compound	symmetry	functional	formation energy [eV atom⁻¹]
Zn4SeS3	P-43m	PET-MAD-S 1.6 (machine-learned potential)	-0.98